{"formula": "orthorhombic In2SiTe5", "sg": "No. 36", "xc": "r2SCAN+rVV10", "volume [Å³/atom]": 34.5}
{"formula": "FeTiO3F", "sg": "Pc", "xc": "r2SCAN+U", "volume [Å³/atom]": 10.6}
{"formula": "rhombohedral CoPd3S", "sg": "No. 167", "xc": "r²SCAN", "volume [Å³/atom]": 14.1}
{"formula": "Cu6ZnSn", "sg": "P4/mmm", "xc": "r²SCAN", "volume [Å³/atom]": 14.6}
{"formula": "hexagonal MgVMo3N6", "sg": "No. 182", "xc": "r²SCAN", "volume [Å³/atom]": 10.1}
{"formula": "monoclinic W3In", "sg": "No. 11", "xc": "r²SCAN", "volume [Å³/atom]": 18.6}
{"formula": "trigonal In3N", "sg": "No. 156", "xc": "r²SCAN", "volume [Å³/atom]": 21.2}
{"formula": "AgTaSb2S6", "sg": "Pmc21", "xc": "r2SCAN+rVV10", "volume [Å³/atom]": 23.1}
{"formula": "cubic Zr2MoAl", "sg": "No. 225", "xc": "r²SCAN", "volume [Å³/atom]": 19.1}
{"formula": "Li7O2", "sg": "I4/mmm", "xc": "r²SCAN", "volume [Å³/atom]": 14.7}
{"formula": "tetragonal Mn2SnSiO6", "sg": "No. 122", "xc": "r2SCAN+U+rVV10", "volume [Å³/atom]": 11.3}
{"formula": "cubic KSrGeNbO6", "sg": "No. 216", "xc": "r²SCAN", "volume [Å³/atom]": 11.8}
{"formula": "LuCuO3", "sg": "Pnma", "xc": "HSE", "volume [Å³/atom]": 11.0}
{"formula": "orthorhombic CuTi2SbO6", "sg": "No. 61", "xc": "r2SCAN+rVV10", "volume [Å³/atom]": 11.4}
{"formula": "orthorhombic Al9P", "sg": "No. 25", "xc": "r²SCAN", "volume [Å³/atom]": 16.9}
{"formula": "monoclinic Mo3ReO12", "sg": "No. 4", "case": "NM calculation", "xc": "r2SCAN+U", "volume [Å³/atom]": 13.3}